Simulation summary

PET-OMAD-S (machine-learned potential) gives MoO2PSr in P4/mmm a B0 of 148 GPa.
DFT-LDA predicts that HfN2Zn in P3m1 has a B0 of 214 GPa.
r2SCAN meta-GGA predicts that BaNiPb3 in I4mm (at the lattice parameters of BaPdPb3) has a B0 of 37 GPa.
MACE-MPA-0 (machine-learned potential) predicts that CCdHfNb in P2/m has a B0 of 120 GPa.
DFT (PBEsol) predicts that Ti2ZrTaW4Si4 in Amm2 has a B0 of 223 GPa.
DFT (PBEsol) predicts that BaAg2 in P6/mmm has a B0 of 39 GPa.
DFT (PBEsol) gives Ga2LaSi2 in P-3m1 (at the lattice parameters of LaAl2Si2) a B0 of 77 GPa.
r2SCAN meta-GGA gives BeMnO2 in I-42d (remark: not the ground state) a B0 of 165 GPa.
rVV10 gives C16H22Br6F2N2Pb in P-1 a B0 of 13 GPa.
PET-OMAD-S (machine-learned potential) gives Hg4PbS3Se2 in I4mm a B0 of 62 GPa.
MACE-MPA-0 (machine-learned potential) gives CrNb2Si6 in C222 a B0 of 207 GPa.
PET-OMat-S (machine-learned potential) gives CdS2Sn in Pmmm a B0 of 61 GPa.
r2SCAN meta-GGA gives BiCa2I in R-3m (at the lattice parameters of Sr2BiI) a B0 of 14 GPa.
DFT (PBEsol) predicts that Ca2O3Zn in P-3m1 has a B0 of 133 GPa.
DFT (PBEsol) predicts that Sc2CoIn8 in P4/mmm has a B0 of 74 GPa.
r2SCAN meta-GGA gives CdSc6SiZn4 in Cmmm a B0 of 83 GPa.